{"formula": "PbS", "sg": "Fm-3m", "case": "cleavage on the (110) plane, cut between atomic planes 2.11 Å apart, with Pb and S outermost on both sides", "xc": "r2SCAN", "remark": "on a k-mesh that may miss the band edges", "theoretical Eg with the two halves rigidly pulled apart by 1.05 Å [eV]": 0.73, "theoretical Eg with the two halves rigidly pulled apart by 1.4 Å [eV]": 0.74, "theoretical Eg with the two halves rigidly pulled apart by 1.9 Å [eV]": 0.75, "theoretical Eg with the two halves rigidly pulled apart by 2.6 Å [eV]": 0.74, "theoretical Eg with the two halves rigidly pulled apart by 3.6 Å [eV]": 0.74}
{"formula": "a-Si₃N₄ with 4.3 NH₂/nm² and 4.3 NH/nm²", "case": "reaction [C6H4N3]* + MoCl5 → Cl* + [C6H4N3]MoCl4 at a full inhibitor layer of benzotriazole (bound by benzotriazole + NH2* → C6H4N3* + NH3; 3.4 per nm²), less one molecule per cell,, 1.16 nm² cell, gas at 10 Pa", "xc": "transition-state theory on rev-vdW-DF2//r²SCAN+rVV10", "remark": "not checked against measurements; its edge-sharing tetrahedra may be unusually reactive; one patch of a glass that a learned potential made; the slab has a lower form; with estimated vibrations", "log10(k/s⁻¹) from the adsorbed state at 400 °C": 5.7}
{"formula": "single fluorine atom substituted into the ruthenium lattice 0.7 Å beneath the (10-10) face", "case": "F relaxes off the site", "xc": "BEEF-vdW on rescaled rev-vdW-DF2 geometries", "remark": "the same calculation in rev-vdW-DF2 missed its lab check on pure metals; metastable, as the impurity lies lower away from the site", "F_Ru defect formation energy with chemical potentials fixed by gas-phase HF minus ½ H₂ for F and the elemental solid for Ru [eV]": 0.94, "E_seg (vs. equivalent site 4.6 Å deep, negative when this site is preferred) [eV]": -3.38}
{"formula": "amorphous indium gallium zinc oxide with an atomic ratio of In:Ga:Zn = 2:1:1", "case": "Zn atom (bonded to 4 O at 1.86 to 2.00 Å), defect-free, quenched sample 4", "xc": "r²SCAN with semicore states", "remark": "such values missed their lab check; a learned potential made the glass", "nuclear quadrupole coupling constant C_Q of ⁶⁷Zn [MHz]": -23.4}
{"formula": "h-BN", "sg": "P63/mmc", "case": "Ir on B's site", "xc": "G0W0@r²SCAN + r²SCAN+rVV10 relaxation energies", "remark": "spin-orbit coupling matters here, and is left out; a lower state may be missing; less sure for a partly filled d or f shell; the host's gap may be too narrow; not converged with the cell's size; not checked against measurements", "(2-/-) charge transition level above the VBM [eV]": 4.88}
{"formula": "I_Si in IrSi(011) (Si termination, depth 1.5 Å)", "case": "axes b < a < c", "xc": "r²SCAN+rVV10 on rescaled rev-vdW-DF2 geometries", "remark": "the same calculation in rev-vdW-DF2 missed its lab check on pure metals; a whole plane shifted sideways, so it may depend on the slab's size; metastable, as the impurity lies over 1 eV lower away from the site", "I_Si defect formation energy with chemical potentials fixed by gas-phase HI minus ½ H₂ for I and the elemental solid for Si [eV]": 3.77}
{"formula": "the aqueous conversion of [In(HO2)3(H2O)3] (octahedral, singlet, ligand bound by 3 O, protonated at O ×3) to [In(HO2)3(H2O)2] (trigonal bipyramidal, singlet, ligand bound by 3 O, protonated at O ×3)", "case": "balanced by liquid water; ligand, in any protonation state: peroxide", "xc": "r²SCAN-D4/SMD//B3LYP-D4 with no outer waters", "remark": "not checked against measurements", "standard ΔG at 25 °C [kJ/mol]": 10.3}
{"formula": "unimolecular decomposition of GeH₂(GeH₃)(g) to GeH(GeH₃)(g) and H(g)", "xc": "B2GP-PLYP-D3(BJ)//ωB97X-D3(BJ)", "remark": "not checked against measurements", "bond strength (BDE, 0 K) [eV]": 2.46}
{"formula": "InP (F-43m) with Sn on 3.7% of the In sites (7.3×10²⁰ cm⁻³)", "case": "periodic array of neutral dopants, at the undoped r2SCAN+rVV10 lattice, no spin-orbit coupling", "xc": "HSE06 on r²SCAN geometries", "remark": "not checked against measurements", "doping-induced valence band edge shift (aligned at the host cores) [eV]": -0.043, "unfolded weight at the valence band edge Ev [%]": 99, "proportion of the VBM wavefunction residing on Sn [%]": 0.5, "CBM energy of the doped crystal relative to the pristine CBM, after alignment at the host cores [eV]": -0.229, "Bloch spectral weight of the CB edge [%]": 81, "Sn contribution to the conduction band minimum [%]": 9.4}
{"formula": "amorphous indium gallium zinc oxide with an atomic ratio of In:Ga:Zn = 3:1:2", "case": "In atom (neighbours O at 2.09, 2.13, 2.30 and 2.34 Å; H at 1.74 Å; nearest metal Ga at 3.07 Å; 1.74 Å from the defect) at interstitial H (charge -1; as H on metal; nearest metals In at 1.7 Å, Ga at 2.9 Å, In at 3.0 Å, In at 3.4 Å and In at 3.4 Å)", "xc": "HSE06 ΔSCF on r²SCAN geometries", "remark": "not checked against measurements; a learned potential made the glass; usually not the lowest form at this charge; without the cell's charged background, about 0.2 eV higher per unit of positive charge", "In 3d XPS binding energy shift vs. the mean over In atoms in the defect-free film [eV]": -0.06}
{"formula": "orthorhombic Pca2₁ Hf₀.₅Zr₀.₅O₂", "case": "(101) film at +2% biaxial strain, one quasi-random Hf16Zr16O64 cell", "xc": "r²SCAN+rVV10", "crystal volume per cation-sublattice site [Å^3]": 34.26, "mean polar shift of the anions from ideal fluorite positions [Å]": 0.266, "σ∥ (mean in-plane stress, tensile positive) [GPa]": 6.9}
{"formula": "alpha-Al₂O₃", "case": "N at an interstitial site (Nᵢ), charge 0, spin 1/2, about C1 symmetry, nucleus: Al with 5 O at 1.83 to 2.08 Å and 1 N at 1.92 Å, 1.92 Å from the atom with the most spin", "xc": "r²SCAN on HSE06 geometries", "remark": "the isotropic part lacks core polarization", "²⁷Al Fermi contact coupling A_iso [MHz]": -18.6, "b(²⁷Al) = (A∥ − A_iso)/2 [MHz]": 0.61}
{"formula": "HPd", "sg": "Fm-3m, cubic", "case": "r2SCAN structure", "xc": "r²SCAN with spin–orbit coupling", "remark": "the lattice has imaginary phonons at 295 K in one or more functionals", "average carrier speed at the Fermi level [×10⁵ m/s]": 8.23}
{"formula": "the aqueous cleavage of the Si-N bond of Si(NH2)3-NH2 (a cluster model of silicon nitride) by HF2⁻", "case": "3 further explicit waters, etchant at 1 mol/L, associative path", "xc": "LC-ωPBE-D3(BJ)/SMD//B3LYP-D4", "remark": "this method missed its lab check", "ΔG(separated reactants → reactant complex) at 25 °C [kJ/mol]": 14.5, "Gibbs free energy of the first transition state (Si-F bond formation) relative to the separated reactants at 25 °C [kJ/mol]": 33.1, "Gibbs free energy at 25 °C of adduct intermediate Int1 referenced to the infinitely separated reactants [kJ/mol]": -22.3, "ΔG(separated reactants → adduct Int2) at 25 °C [kJ/mol]": -22.6, "G_rel(TS2) at 25 °C (Si–N bond rupture, isolated reactants = 0) [kJ/mol]": 5.3, "free energy of the product complex with respect to the isolated reactants at 25 °C [kJ/mol]": -60.5}
{"formula": "cyclo[C(CHCH2)CHCHCHCH] adsorbed on Rh(211)", "xc": "RPBE//rev-vdW-DF2", "remark": "the same calculation in rev-vdW-DF2 missed its lab check", "formation energy w.r.t. CH₄(g) + H₂(g) [eV]": 7.35}
{"formula": "Si(100)-(2×1) with the dangling bond of each dimer atom saturated by H", "case": "band of the Si-Si stretch of Si bonded to C, two Cl and Si (mixed with the symmetric Si-Cl stretch of Cl bonded to Si; motion of the slab's own bonds; one mode per cell) at the reacting site after the step Si-H* + Si(nPr)Cl3 → Si-Si(nPr)Cl2* + HCl, 1.2 nm² cell", "xc": "PBEsol", "remark": "the product may have lower forms", "harmonic vibrational frequency [1/cm]": 431}
{"formula": "gaseous As(vinyl)⁻", "case": "doublet, anion of: vinylarsenic", "xc": "ωB97X-D3(BJ)", "As Hirshfeld charge [e]": -0.56, "total Hirshfeld charge on the vinyl (C2H3) moiety [e]": -0.44, "spin population (Hirshfeld) of the arsenic atom": 0.92, "net spin population on the vinyl moiety from Hirshfeld partitioning": 0.09}
{"formula": "gas-phase dissociative electron attachment e⁻ + SiMeI → SiMe⁻ + I", "xc": "CCSD(T)//ωB97X-D3(BJ)", "remark": "not checked against measurements", "reaction threshold energy from thermochemistry at 0 K [eV]": 2.18}
{"formula": "the gas-phase ion-pair formation e⁻ + NbF5(C2H4) → NbF4(C2H4)⁺ + F⁻ + e⁻", "xc": "r²SCAN-D4//ωB97X-D3(BJ)", "remark": "not checked against measurements", "reaction threshold energy from thermochemistry at 0 K [eV]": 9.56}
{"formula": "the aqueous equilibrium [AlF(H2O)5]²⁺ ⇌ [AlF(OH)(H2O)4]⁺ + H⁺", "xc": "PBE0-D3(BJ)/SMD//B3LYP-D4 with 12 explicit outer waters", "remark": "the same calculation in ωB97M-V/SMD missed its lab check; the method's mean absolute error on like measurements is 2.2 log units", "ionisation constant pKa at 25 °C": 4.0}
{"formula": "an isolated pair of neutral Co and Sn atoms", "case": "lowest electronic state found, classical scattering by the repulsive part of the potential, by centre-of-mass energy", "xc": "scalar-relativistic ωB97M-V", "remark": "not checked against measurements", "momentum transfer cross-section σmt at a collision energy of 100 eV [Å²]": 4.39, "momentum transfer cross-section σmt at a collision energy of 300 eV [Å²]": 2.76, "momentum transfer cross-section σmt at a collision energy of 1000 eV [Å²]": 1.47, "momentum transfer cross-section σmt at a collision energy of 3000 eV [Å²]": 0.789}
{"formula": "pristine Co(0001)", "case": "reaction Ru(C6H6)(chd) → Ru(chd)* + C6H6* (Ru(C6H6)(chd) = (benzene)(1,3-cyclohexadiene)ruthenium), 0.84 nm² cell", "xc": "rev-vdW-DF2//r²SCAN+rVV10", "remark": "r2SCAN+rVV10 missed its lab check on barriers; a higher saddle may lie on the way; crowded by its periodic images; the adsorbed molecule has a nearly broken bond; the saddle may be that of another motion", "activation barrier relative to the adsorbed state [eV]": 0.56}
{"formula": "interstitial oxygen in amorphous indium gallium zinc oxide (In:Ga:Zn = 5:1:6)", "case": "at a site where it rests at charge 0 as a peroxide ion, with O bonded to Ga at 1.88 Å, Zn at 1.98 Å, and O bonded to Zn at 1.98 Å, Zn at 2.01 Å", "xc": "HSE06", "remark": "a learned potential made the glass; not checked against measurements, and a related check on crystals missed; one site in one model; includes a lasting rearrangement of the glass", "(2-/0) charge transition level above the VBM [eV]": 1.42}
{"formula": "displacement of H₂O from [Co(NH₃)₂(H₂O)₄]³⁺ by NH₃ to form [Co(NH₃)₃(H₂O)₃]³⁺ in aqueous solution", "xc": "LC-ωPBE-D3(BJ)/SMD//B3LYP-D4 with no outer waters", "remark": "the same calculation in ωB97M-V/SMD missed its lab check; the method's mean absolute error on like measurements is 8.8 log units; a species may have a lower form", "lg K for complex formation at 25 °C": 13.3}